When the isolated neutral Xe–Hf diatomic system (state: lowest found, energy reference: free atoms) is calculated with scalar-relativistic LDA (remark: not checked against measurements), the two-body interaction energy at 0.4 Å separation is 8359.7 eV, the two-body interaction energy at 0.45 Å separation is 5759.5 eV, the two-body interaction energy at 0.5 Å separation is 4102.1 eV, the two-body interaction energy at 0.6 Å separation is 2235.1 eV, the two-body interaction energy at 0.7 Å separation is 1274.0 eV and the two-body interaction energy at 0.8 Å separation is 754.0 eV.

When an isolated pair of neutral Sc and Os atoms (lowest electronic state found, relative to the separate atoms) is calculated with scalar-relativistic LDA (remark: not checked against measurements; lacks spin-orbit coupling, which matters here), the two-body interaction energy at 1.6 Å separation is -2.421 eV, the two-body interaction energy at 1.8 Å separation is -5.470 eV and the two-body interaction energy at 2 Å separation is -6.483 eV.

When the isolated neutral S–Ba diatomic system (state: lowest found, energy reference: free atoms) is calculated with scalar-relativistic ωB97M-V (remark: not checked against measurements), the two-body interaction energy at 0.25 Å separation is 9226.8 eV, the two-body interaction energy at 0.3 Å separation is 6115.5 eV, the two-body interaction energy at 0.35 Å separation is 4118.6 eV, the two-body interaction energy at 0.4 Å separation is 2885.8 eV, the two-body interaction energy at 0.45 Å separation is 2098.3 eV and the two-body interaction energy at 0.5 Å separation is 1573.1 eV.

When the isolated neutral Be–Cd diatomic system (state: lowest found, energy reference: free atoms) is calculated with scalar-relativistic r2SCAN (remark: not checked against measurements), the two-body interaction energy at 0.9 Å separation is 59.85 eV, the two-body interaction energy at 1 Å separation is 38.67 eV, the two-body interaction energy at 1.1 Å separation is 25.81 eV, the two-body interaction energy at 1.2 Å separation is 17.67 eV, the two-body interaction energy at 1.3 Å separation is 12.31 eV and the two-body interaction energy at 1.4 Å separation is 8.656 eV.

When an isolated pair of neutral Be and Sn atoms (lowest electronic state found, relative to the separate atoms) is calculated with scalar-relativistic CCSD(T) (remark: not checked against measurements), the two-body interaction energy at 0.125 Å separation is 9142.5 eV, the two-body interaction energy at 0.15 Å separation is 6664.2 eV, the two-body interaction energy at 0.2 Å separation is 3960.9 eV, the two-body interaction energy at 0.25 Å separation is 2517.6 eV, the two-body interaction energy at 0.3 Å separation is 1661.1 eV and the two-body interaction energy at 0.35 Å separation is 1139.0 eV.

We ran scalar-relativistic PBE0 on the isolated neutral Ar–Sc diatomic system (state: lowest found, energy reference: free atoms) (remark: not checked against measurements) and found that its two-body interaction energy at 3 Å separation is 0.193 eV, its two-body interaction energy at 3.25 Å separation is 0.114 eV and its two-body interaction energy at 3.5 Å separation is 0.062 eV.

We ran scalar-relativistic LDA on the isolated neutral Ti–Pb diatomic system (state: lowest found, energy reference: free atoms) (remark: not checked against measurements) and found that its two-body interaction energy at 0.7 Å separation is 762.3 eV, its two-body interaction energy at 0.8 Å separation is 458.0 eV and its two-body interaction energy at 0.9 Å separation is 287.4 eV.

When an isolated pair of neutral Sr and Sn atoms (lowest electronic state found, relative to the separate atoms) is calculated with scalar-relativistic CCSD(T) (remark: not checked against measurements), the two-body interaction energy at 0.9 Å separation is 360.8 eV, the two-body interaction energy at 1 Å separation is 232.7 eV, the two-body interaction energy at 1.1 Å separation is 155.5 eV, the two-body interaction energy at 1.2 Å separation is 106.4 eV, the two-body interaction energy at 1.3 Å separation is 73.77 eV and the two-body interaction energy at 1.4 Å separation is 51.41 eV.

When the isolated neutral He–Tc diatomic system (state: lowest found, energy reference: free atoms) is calculated with scalar-relativistic LDA (remark: not checked against measurements), the two-body interaction energy at 0.3 Å separation is 774.1 eV, the two-body interaction energy at 0.35 Å separation is 547.4 eV, the two-body interaction energy at 0.4 Å separation is 391.8 eV, the two-body interaction energy at 0.45 Å separation is 283.6 eV, the two-body interaction energy at 0.5 Å separation is 207.9 eV and the two-body interaction energy at 0.6 Å separation is 116.3 eV.

We ran scalar-relativistic Hartree-Fock on the isolated neutral K–Ge diatomic system (state: lowest found, energy reference: free atoms) (remark: not checked against measurements) and found that its two-body interaction energy at 0.5 Å separation is 1160.9 eV, its two-body interaction energy at 0.6 Å separation is 629.2 eV, its two-body interaction energy at 0.7 Å separation is 373.7 eV, its two-body interaction energy at 0.8 Å separation is 239.7 eV, its two-body interaction energy at 0.9 Å separation is 161.1 eV and its two-body interaction energy at 1 Å separation is 109.7 eV.

We ran scalar-relativistic ωB97M-V on an isolated pair of neutral Si and Ni atoms (lowest electronic state found, relative to the separate atoms) (remark: not checked against measurements) and found that its two-body interaction energy at 0.2 Å separation is 7484.6 eV, its two-body interaction energy at 0.25 Å separation is 4747.1 eV, its two-body interaction energy at 0.3 Å separation is 3096.9 eV, its two-body interaction energy at 0.35 Å separation is 2097.7 eV, its two-body interaction energy at 0.4 Å separation is 1462.4 eV and its two-body interaction energy at 0.45 Å separation is 1046.8 eV.

When the isolated neutral Ta–Re diatomic system (state: lowest found, energy reference: free atoms) is calculated with scalar-relativistic ωB97M-V (remark: not checked against measurements; lacks spin-orbit coupling, which matters here), the two-body interaction energy at 1.8 Å separation is -0.358 eV and the two-body interaction energy at 2 Å separation is -1.982 eV.

When the isolated neutral Br–Br diatomic system (state: lowest found, energy reference: free atoms) is calculated with scalar-relativistic ωB97M-V (remark: not checked against measurements), the two-body interaction energy at 0.7 Å separation is 616.0 eV, the two-body interaction energy at 0.8 Å separation is 370.0 eV, the two-body interaction energy at 0.9 Å separation is 235.3 eV, the two-body interaction energy at 1 Å separation is 154.7 eV, the two-body interaction energy at 1.1 Å separation is 102.6 eV and the two-body interaction energy at 1.2 Å separation is 67.60 eV.

We ran scalar-relativistic ωB97M-V on the isolated neutral B–Si diatomic system (state: lowest found, energy reference: free atoms) (remark: not checked against measurements) and found that its two-body interaction energy at 0.7 Å separation is 78.35 eV, its two-body interaction energy at 0.8 Å separation is 51.19 eV, its two-body interaction energy at 0.9 Å separation is 34.32 eV, its two-body interaction energy at 1 Å separation is 22.82 eV, its two-body interaction energy at 1.1 Å separation is 14.60 eV and its two-body interaction energy at 1.2 Å separation is 8.822 eV.

When the isolated neutral Mg–Sb diatomic system (state: lowest found, energy reference: free atoms) is calculated with scalar-relativistic PBE0 (remark: not checked against measurements), the two-body interaction energy at 1.2 Å separation is 46.52 eV, the two-body interaction energy at 1.3 Å separation is 32.22 eV, the two-body interaction energy at 1.4 Å separation is 22.79 eV, the two-body interaction energy at 1.5 Å separation is 16.31 eV, the two-body interaction energy at 1.6 Å separation is 11.50 eV and the two-body interaction energy at 1.8 Å separation is 5.386 eV.

We ran scalar-relativistic LDA on the isolated neutral Cr–Pd diatomic system (state: lowest found, energy reference: free atoms) (remark: not checked against measurements) and found that its two-body interaction energy at 2 Å separation is -2.162 eV and its two-body interaction energy at 2.2 Å separation is -2.375 eV.